Computed values

Calculations on ScMnBi₂ [P-3m1] with PBE yield a μ_0H_a (self-consistent PBE) of 22.3 T, a κ (magnetic hardness, SCF, GGA-PBE) of 5.08, an energy-product limit (SCF, GGA-PBE) of 37 kJ/m³ and a PBE magnetic polarization μ_0M of 0.43 T.

Calculations on NiMn₂VO₆ [R3] with r2SCAN+rVV10 yield a volumetric mass density of 5.43 g/cm³, a ΔE vs. competing phases of 30 meV atom⁻¹, an atomisation energy per atom of 5.49 eV/atom and a Fermi-level density of states of 0.20 per eV per atom.

Calculations on NiFeO₂ [I4₁/amd] with r2SCAN+U yield a spin polarisation of the current along its most favourable direction of 0.0 %, a maximum altermagnetic spin splitting of 0.00 eV, an average altermagnetic spin splitting of 0.000 eV and an E(lowest non-altermagnetic order) − E(lowest altermagnetic order) of -82.1 meV per magnetic atom.

Calculations on LiGdO2 [Cmc21] with r2SCAN yield an E_form of -3.02 eV/atom.

Calculations on TlPb₂ScS₄ [Cmmm] with r2SCAN+rVV10 yield a bulk modulus B of 61 GPa.

Calculations on LiLuGe [P6₃mc] with r2SCAN yield a shear modulus of 62.1 GPa and a tensile modulus of 144 GPa.

With HSE06, we obtain for CsLuO₂ [R-3m] a net magnetic moment μ of 0.00 μB/atom.

Calculations on CuIn₅Po₈ [P-42m] with r2SCAN+rVV10 yield a net magnetic moment μ of 0.00 μB/atom.

With r2SCAN, we obtain for Li3Fe4P4 [P4mm] a cell volume per atom of 15.2 Å³/atom.

With PBE, we obtain for YPt₂Ga [P6₃/mmc] an E_form of -1.05 eV/atom.

With r2SCAN, we obtain for ZrCu [Cmcm] an E_form of -0.13 eV/atom.

With r2SCAN+rVV10, we obtain for Tl3NbTe4 [P63] a calculated band gap of 1.55 eV.

Calculations on FrSb₃F₁₀ [C2/m] with r2SCAN+rVV10 yield a calculated band gap of 2.45 eV.

Calculations on neodymium orthoferrite [Pnma] with HSE06 (remark: 4f moments left out) yield a net magnetic moment μ of 0.00 μB/atom.

With r2SCAN, we obtain for LiAgF₄ [C2/c] a net magnetic moment μ of 0.00 μB/atom.

With r2SCAN+U, we obtain for Cs9Mn5F24 [Pmmm] a cell volume per atom of 19.6 Å³/atom.

Calculations on La₃MnGaSe₇ [P6₃] with r2SCAN yield a net magnetic moment μ of 0.00 μB/atom.

Calculations on YFeAsN [Cmcm] with r2SCAN yield a net magnetic moment μ of 0.00 μB/atom.

With r2SCAN, we obtain for Ag₂SiP₂ [I-42d] a cell volume per atom of 18.4 Å³/atom.

Calculations on NiRh [P4/mmm] with PBEsol yield a cell volume per atom of 12.0 Å³/atom.

With r2SCAN, we obtain for RbIr₂Ge₂ [I4/mmm] a volumetric mass density of 9.02 g/cm³, an atomisation energy per atom of 4.87 eV/atom and a Fermi-level density of states of 0.39 per eV per atom.

With r2SCAN+rVV10, we obtain for NiFeS2 [Pccm] a largest site-resolved magnetic moment of 2.69 μB, a μ_0M of 0.00 T, a Fermi-level spin polarization magnitude of 0.0 % and an energy advantage of parallel spin alignment over the best alternative arrangement of -154.4 meV per magnetic atom.

With r2SCAN+U, we obtain for HoFeO3 [Pnma] (remark: 4f moments left out) a largest site-resolved magnetic moment of 3.93 μB, a μ_0M of 0.00 T and an energy advantage of parallel spin alignment over the best alternative arrangement of -205 meV per magnetic atom. Experimentally, it has an ordered moment of 7.25 μB (for Ho, 1.25 K) and a saturation magnetisation of 0.0091 T (orthorhombically distorted perovskite).

With r2SCAN+rVV10, we obtain for CsRbO [P4/nmm] a volumetric mass density of 4.97 g/cm³, a ΔE vs. competing phases of 21 meV atom⁻¹ and an atomisation energy per atom of 2.62 eV/atom.